Calculated properties

S (P21/c), -1.2% uniaxial strain along [001]; HSE06+D3; longest S–X distance (X = first-shell neighbor): 2.051 Å; average lateral strain: 0.217 %
SnO<sub>2</sub> (#61); SG4; calculated direct band gap: 1.209 eV [experiment: SnO2 (P42/mnm): band gap 3.5 eV (approximate)]